Calculated properties

Calculations on the triply charged cation [Co(NH3)(H2O)5]³⁺ in water (octahedral, spin multiplicity 1) with B3LYP-D4/C-PCM with no outer waters yield a Co–N(NH3) distance of 1.915 Å, a minimum Co–O(H2O) bond distance of 1.917 Å and a d_max(Co–OH2) of 1.955 Å.